Simulation summary

With r2SCAN+rVV10, we obtain for HfCl4 adsorbed on a full inhibitor layer of acetylacetone (enol) (bound by Hacac + OH* → C5H7O2* + H2O; 3.3 per nm²), less one molecule per cell, on amorphous HfO<sub>2</sub> with 6.7 OH per 100 Å² of surface (cell footprint 1.19 nm²) (remark: not checked against measurements; one patch of a glass that a learned potential made) a ΔE<sub>ads</sub> for the molecularly adsorbed state (negative = stable) of -1.38 eV.

With r2SCAN+rVV10, we obtain for the reaction SiH2(NEt2)2 → C8H21N2Si* + H* (by C-H scission; SiH2(NEt2)2 = bis(diethylamino)silane) at a full inhibitor layer of butanethiol (bound by BuSH → C4H9S* + ½ H2; 5.7 per nm²) on bare Ru(0001) (1.57 nm² cell) (remark: not checked against measurements; the inhibitors move aside, over an unknown barrier) a ΔE<sub>rxn</sub> (separated reactants → adsorbed products) of 1.87 eV.

Calculations on bis(acetylacetonato)dicarbonylruthenium adsorbed on a-Si<sub>3</sub>N<sub>4</sub> slab terminated by NH<sub>2</sub> (4.3 nm⁻²) and NH (4.3 nm⁻²) (cell footprint 2.33 nm²) with optB88-vdW//r2SCAN+rVV10 (remark: not checked against measurements; one patch of a glass that a learned potential made; the slab has a lower form) yield a ΔE<sub>ads</sub> for the molecularly adsorbed state (negative = stable) of -1.21 eV.

With r2SCAN+rVV10, we obtain for tricarbonyl(trimethylenemethane)ruthenium adsorbed on a full inhibitor layer of phenylphosphonic acid (bound by PhPO3H2 + OH* → PC6H6O3* + H2O; 3.4 per nm²) on amorphous SiO<sub>2</sub> with 4.1 OH per 100 Å² of surface (cell footprint 1.45 nm²) (remark: not checked against measurements; one patch of a glass that a learned potential made; the slab has a lower form) a ΔE<sub>ads</sub> for the molecularly adsorbed state (negative = stable) of -0.58 eV.

With optB88-vdW//r2SCAN+rVV10, we obtain for bis(ethylcyclopentadienyl)ruthenium adsorbed on a full inhibitor layer of benzaldehyde (bound by benzaldehyde → benzaldehyde*; 2.2 per nm²), less one molecule per cell, on clean (100)-oriented TiN surface (cell footprint 1.78 nm²) (remark: not checked against measurements) a ΔE<sub>ads</sub> for the molecularly adsorbed state (negative = stable) of -1.71 eV.

Calculations on the reaction HfCl4 → HfCl3* + Cl* at a full inhibitor layer of CF3C2H4SH (bound by CF3C2H4SH → C3H4SF3* + ½ H2; 6.1 per nm²) on bare W(110) surface (cell footprint 1.48 nm²) with optB88-vdW//r2SCAN+rVV10 (remark: not checked against measurements; a product has no bond to the surface, and might desorb; includes a rearrangement of the surface; the inhibitors move aside, over an unknown barrier) yield a ΔE<sub>rxn</sub> (separated reactants → adsorbed products) of 0.23 eV.

With r2SCAN+rVV10, we obtain for MoO2Cl2 adsorbed on a full inhibitor layer of (dimethylamino)dimethyl(octyl)silane (bound by SiMe2(nOct)(NMe2) → SiC12H28N* + ½ H2; 2.6 per nm²), less one molecule per cell, on bare Mo(110) (1.54 nm² cell) (remark: it binds more strongly between the inhibitors; the adsorbed precursor is ionized, so this holds only at about one per cell) a shortest Mo–H distance between the molecule and an inhibitor (Mo in the molecule, H in the inhibitor) of 3.05 Å, a Mo height of the precursor above the pristine layer's top heavy atom of -1.7 Å and an adsorbate net charge from Bader analysis of -0.59 e.

Calculations on the reaction Ru(chd)(CO)3 → Ru(chd)(CO)2* + CO* (Ru(chd)(CO)3 = tricarbonyl(1,3-cyclohexadiene)ruthenium) at a full inhibitor layer of butanethiol (bound by BuSH → C4H9S* + ½ H2; 6.1 per nm²), less one molecule per cell, on bare Cu(111) surface (1.48 nm² periodic slab, gas held at 10 Pa) with transition-state theory on r2SCAN+rVV10 (remark: not checked against measurements; the product can fall back, so it assumes a further step that takes 1 s; with estimated vibrations) yield a log₁₀ of the net reaction rate per surface site (s⁻¹) at 150 °C, side reactions ignored of -35.5, a log₁₀ of the net reaction rate per surface site (s⁻¹) at 250 °C, side reactions ignored of -31.5 and a log₁₀ of the net reaction rate per surface site (s⁻¹) at 350 °C, side reactions ignored of -28.7.

Calculations on the reaction MoO2Cl2 → MoO2Cl* + Cl* at a full inhibitor layer of butylphosphonic acid (bound by BuPO3H2 → PC4H10O3* + ½ H2; 5.4 per nm²) on bare Co(0001) surface (cell footprint 1.47 nm²) with optB88-vdW//r2SCAN+rVV10 (remark: not checked against measurements; from a constrained structure, not a true saddle; the inhibitors move aside, over an unknown barrier; the top may be a constrained point on the way into the layer) yield a transition-state energy referenced to the reactants at infinite separation of 3.33 eV.

Calculations on MoCl5 adsorbed on a full inhibitor layer of FC6H4NH2 (bound by FC6H4NH2 + OH* → C6H5NF* + H2O; 3.6 per nm²), less one molecule per cell, on amorphous Al2O3 with 7.2 OH per nm² (1.11 nm² cell) with transition-state theory on r2SCAN+rVV10 (remark: not checked against measurements; one patch of a glass that a learned potential made; the slab has a lower form; with estimated vibrations) yield an Arrhenius activation energy of molecular desorption at 400 °C of 1.49 eV, a log10(A<sub>des</sub> / s⁻¹) for molecular desorption at 400 °C of 19.1, a log10(k<sub>des</sub>/s⁻¹) for molecular desorption at 250 °C of 4.7, a log10(k<sub>des</sub>/s⁻¹) for molecular desorption at 400 °C of 7.9 and a log10(k<sub>des</sub>/s⁻¹) for molecular desorption at 550 °C of 10.0.